First-principles data

- pair of neutral Ti and As atoms in vacuum, lowest electronic state found, positive if the As end is positive: scalar-relativistic r²SCAN dipole moment (0.6 Å apart) -3.31 D, dipole moment (0.7 Å apart) -3.47 D, dipole moment (0.8 Å apart) -4.50 D, dipole moment (0.9 Å apart) -3.90 D, dipole moment (1 Å apart) -0.26 D, dipole moment (1.1 Å apart) -1.16 D
- tetragonal HfO$_{2}$, W$_{Hf}$: DD-RSH-CAM (remark: this charge state isn't settled) distance from the W atom to its nearest neighbour, O (charge -1) 2.07 Å, displacement of the W atom from the lattice site (charge -1) 0.33 Å, distance from the W atom to its nearest neighbour, O (charge -2) 2.05 Å, displacement of the W atom from the lattice site (charge -2) 0.46 Å
- the gas-phase reaction ZnMe(OiPr) → Zn(OiPr) + Me: a collision-limit estimate on ωB97M(2)//PBE0-D3(BJ) (remark: not checked against measurements) log10 of an upper bound on the high-pressure rate constant in s⁻¹ (200 °C) -17.6, log10 of an upper bound on the high-pressure rate constant in s⁻¹ (300 °C) -11.4, log10 of an upper bound on the high-pressure rate constant in s⁻¹ (400 °C) -7.0
- P4mm PbTiO$_{3}$(001) ferroelectric capacitor with RuO$_{2}$-terminated SrRuO$_{3}$(001) top and bottom electrodes in short circuit, 25 cation planes thick, ending in PbO, cubic perovskite SrRuO3 strained to fit the film, abrupt single-domain model: r²SCAN+rVV10 (remark: the same calculation in HSE06 missed its lab check; carriers spilled into the film in r2SCAN+rVV10, so barriers and fields reflect a pinned band edge, not the interface) electron barrier (interface that the polarization points away from) 1.37 eV, electron barrier (interface that the polarization points toward) -0.03 eV, hole barrier (interface that the polarization points away from) 0.63 eV, hole barrier (interface that the polarization points toward) 2.03 eV
- amorphous gallium zinc oxide (Ga:Zn = 1:1 in atomic ratio) with interstitial oxygen, at a site where it rests at charge 0 as a peroxide ion, with O bonded to Zn at 2.10 Å, Ga at 2.25 Å, Ga at 2.27 Å, Zn at 2.34 Å, and O bonded to Zn at 1.98 Å, Zn at 2.06 Å, Zn at 2.06 Å: HSE06 (relaxed in HSE06) (remark: a learned potential made the glass; not checked against measurements, and a related check on crystals missed; the RPA puts such levels lower in energy; one site in one model) transition level below conduction band (0/-2) 1.51 eV
- c-In$_{2}$O$_{3}$, Nb$_{In}$, on the 24d site with 6 O neighbours at a mean 2.19 Å: HSE06 + a hydrogenic model with r²SCAN's band mass (remark: less sure for a partly filled d or f shell; the host's gap may be too narrow) transition level above valence band (+2/+1) 2.51 eV, transition level below conduction band (+2/+1) 0.10 eV, transition level above valence band (+1/0) 2.58 eV, transition level below conduction band (+1/0) 0.03 eV
- amorphous In-Ga-Zn-O (In:Ga:Zn = 1:1:4), Zn atom (neighbours O at 1.86, 1.90 and 2.01 Å; nearest metal Zn at 2.76 Å; 1.89 Å from the defect) at an O vacancy (charge +1; the missing O was bonded to 1 In and 3 Zn; nearest metals Zn at 1.7 Å, Zn at 1.7 Å, Zn at 1.9 Å, In at 2.4 Å and Ga at 3.6 Å): LAK on r²SCAN geometries (remark: not checked against measurements; a learned potential made the glass; the isotropic part lacks core polarization; this form is never the stable one in HSE06) isotropic ⁶⁷Zn hyperfine coupling 19.1 MHz, principal ⁶⁷Zn hyperfine value (smallest in size) 7.7 MHz, principal ⁶⁷Zn hyperfine value (middle in size) 19.1 MHz, principal ⁶⁷Zn hyperfine value (largest in size) 30.5 MHz
- dissociative electron capture by gaseous NbOBr$_{3}$ to give NbBr$_{3}$⁻ and atomic oxygen: B2GP-PLYP-D3(BJ)//ωB97X-D3(BJ) (remark: not checked against measurements) thermochemical threshold energy at 0 K 5.58 eV
- gas-phase reaction Zr(nPr)(NMe2)3 → Zr(NMe2)3 + nPr: a collision-limit estimate on ωB97M-V//PBE0-D3(BJ) (remark: not checked against measurements) log10 of an upper bound on the high-pressure rate constant in s⁻¹ (200 °C) -12.6, log10 of an upper bound on the high-pressure rate constant in s⁻¹ (300 °C) -6.9, log10 of an upper bound on the high-pressure rate constant in s⁻¹ (400 °C) -2.9
- bare W(110), Hf atom (in C6H18HfN3; bonded to 3 N, and to 2 W of the surface) of the adsorbed product of the step Hf(NMe2)4 → Hf(NMe2)3* + NMe2*, coverage 0.88 per nm²: r²SCAN ΔSCF on r²SCAN+rVV10 geometries (remark: not checked against measurements; the product may have lower forms; less sure for a transition metal in a compound) core-level Hf 4f7/2 binding-energy shift (relative to Hf bonded to 4 N in gaseous Hf(NMe2)4, after adding the adsorbate-free surface's work function) -0.43 eV, initial-state part of the Hf 4f7/2 shift (relative to Hf bonded to 4 N in gaseous Hf(NMe2)4, after adding the adsorbate-free surface's work function) 2.17 eV, final-state (screening) part of the Hf 4f7/2 shift (relative to Hf bonded to 4 N in gaseous Hf(NMe2)4, after adding the adsorbate-free surface's work function) -2.60 eV
- reactant complex of the gas-phase reaction Hf(CH3)2Cp2 + Si(OH)(OSiH3)3 → Hf(OSi(OSiH3)3)(CH3)2Cp + CpH, singlet; second reactant: a molecular model of a lone silanol; surface modeled: silica: PBE0-D3(BJ)//ωB97X-D3(BJ) (remark: not checked against measurements) enthalpy at 298 K relative to the separated reactants -32.9 kJ/mol
- gaseous MoEtCl3, name: trichloro(ethyl)molybdenum: ωB97M-V without VV10//ωB97X-D3(BJ) (remark: not checked against measurements) mean static electronic polarizability 16.8 Å³